First-principles data

Within r2SCAN, B2 YIr (Pm-3m) is found to have a shear modulus of 46 GPa and a Young's modulus of 124 GPa.